First-principles data

optB88-vdW//rev-vdW-DF2 gives SiH(CH3)3 adsorbed on Ir(111) precovered with 1.9 hfac per nm² (1.61 nm² cell, hfac: hexafluoroacetylacetonate) (remark: the same calculation in rev-vdW-DF2 missed its lab check on clean surfaces) an adsorption energy (negative if bound) of -0.70 eV.
rev-vdW-DF2//r²SCAN+rVV10 predicts that the reaction CBr4(g) → CBr3* + Br* (dissociative adsorption; CBr3 goes to the In atom and Br to the N atom) at two bonded surface atoms (bare In and bare N) on clean InN(10-10) (1.61 nm² cell) (remark: r2SCAN+rVV10 missed its lab check on barriers) has an activation barrier (from the adsorbed state) of 0.65 eV, a transition-state energy (relative to the separated reactants) of -0.43 eV and a reverse barrier of 1.26 eV.
r2SCAN predicts that the 11 non-hydroxyl O atoms (those within 4 Å of the defect) at interstitial H (charge -1; as a hydroxyl; nearest metals Zn at 2.4 Å, Zn at 2.4 Å, Zn at 2.5 Å, Zn at 2.8 Å and In at 2.9 Å) in amorphous oxide with a metal composition of In:Ga:Zn = 1:1:2 (remark: not checked against measurements; a learned potential made the glass; it may ionize in a larger cell; metals trap two of the electrons, and in HSE06 such forms are almost never as stable as charge +1; includes a lasting rearrangement of the glass; without the cell's charged background, about 0.2 eV higher per unit of positive charge) has a mean initial-state O 1s binding-energy shift (relative to the same atoms without the defect) of -0.01 eV.
RPBE predicts that H diffusion along the coincidence interface of Ru(0001) with β-Si3N4(0001) (matched at 25:3 surface cells, rotated by 30°, Si3N4 strained by 2.6% and 2.6%) (remark: the same calculation in r2SCAN missed its lab check; an idealized interface) has an activation energy including any defect formation (along [2-1-10]) of 0.85 eV, an activation energy including any defect formation (along [01-10]) of 0.85 eV, an activation energy in the easiest direction minus the bulk's of 0.35 eV and an activation energy in the easiest direction minus the bulk's, plus the segregation energy of -0.27 eV.
r²SCAN ΔSCF predicts that the aluminum-oxygen pair (Al_Si–O_C) in 4H-silicon carbide (4H polytype, charge +1, on the Si site with 4 C at 1.88 to 1.89 Å and the C site with 4 Si at 1.88 to 1.90 Å, atom: C with 3 Si at 1.84 to 1.87 Å and 1 Al at 1.94 Å, 1.9 Å from the defect) (remark: such values missed their lab check) has a core-level C 1s binding-energy shift (relative to the same site in the perfect crystal) of -0.19 eV, a core-level C 1s binding-energy shift (relative to the mean over C's sites in the perfect crystal) of -0.21 eV, an initial-state part of the C 1s shift (relative to the same site in the perfect crystal) of -0.22 eV and a final-state (screening) part of the C 1s shift (relative to the same site in the perfect crystal) of 0.03 eV.
HSE06 at r²SCAN's lattice gives N on As's site next to a vacancy of Ga in zinc-blende GaAs (F-43m) (charge -1, C3v symmetry, local vibrational mode: the 2nd highest of 2) (remark: the ground state's spin is unsure; the cell may be too small) a harmonic wavenumber (64-site cell, one k-point) of 314 cm-1.
PBEsol on rescaled r²SCAN geometries predicts that decohesion at a (100) layer of beryllium atoms substituting for molybdenum in molybdenum (Im-3m, #229) (2.52 Be per nm² or 1 per 4 primitive cells of the plane, neutral cell, cut between atomic planes 1.58 Å apart) (remark: not checked against measurements; may be of another magnetic state) has a change in the rigid work of separation per Be atom (from the pure crystal's) of -1.43 eV, a peak traction (in rigid separation, estimated at r2SCAN's peak opening) of 40.7 GPa and a relative change in the peak traction (from the pure crystal's, estimated at r2SCAN's peak opening) of -3.6 %.
HSE06 on r²SCAN geometries predicts that an O atom (bonded to 1 In and 2 Ga; 2.77 Å from the defect) at an O vacancy (charge 0; the missing O was bonded to 2 In and 2 Ga; nearest metals Ga at 1.6 Å, In at 2.0 Å, In at 2.2 Å, Ga at 2.2 Å and Zn at 3.5 Å) in amorphous oxide with a metal composition of In:Ga:Zn = 2:3:1 (remark: such values missed their lab check; a learned potential made the glass) has a quadrupole coupling C_Q of ¹⁷O of 3.87 MHz.
RPBE on r²SCAN geometries gives the recoil ejection of NH3 from the surface of TiN (100) (bare starting surface, added hydrogen coverage 22.4 nm⁻²) (kick along the outward normal to the group NH3 as a whole, which has 1 N-Ti bond to the surface and whose N lies 0.64 Å below the highest atom, 0.71 nm² cell at 0 K) (remark: not checked against measurements) a frozen-atom removal energy (to take neutral NH3 far away with every atom frozen) of 0.66 eV.
r²SCAN ΔSCF on r²SCAN+rVV10 geometries gives a Cl atom (bonded to Si; accepting 2 H bonds from O; Cl-Si 2.25 Å) of intact adsorbed SiH2Cl2 on hydroxylated MgO(111), with 13.1 bridging OH per nm² (coverage 1.09 per nm²) (remark: not checked against measurements; at best metastable, as a reacted form is lower; a bond of the surface opens) a core-level Cl 2p3/2 binding-energy shift (relative to Cl bonded to Si in gaseous SiH2Cl2) of -4.89 eV, an initial-state part of the Cl 2p3/2 shift (relative to Cl bonded to Si in gaseous SiH2Cl2) of -3.66 eV and a final-state (screening) part of the Cl 2p3/2 shift (relative to Cl bonded to Si in gaseous SiH2Cl2) of -1.23 eV.
PBEsol on r²SCAN geometries predicts that one Ni interstitial in carbon-doped oxide (SiCOH) with one in four bridges being CH2 (Fermi level at mid-gap) (remark: not checked against measurements; the glass is a bond-switching model) has a most stable charge state of 0.00 e.
HSE06 gives an N vacancy near the interface of Si3N4 on the polar faces of GaN (3.9 Å into the GaN from interface 1, the Ga face, (0001), of GaN against Si3N4) (remark: one site in one model; a metastable level; this method missed its lab check) a transition level above valence band of GaN (+3/+2) of 0.51 eV and a transition level above valence band of GaN (+2/+1) of 0.42 eV.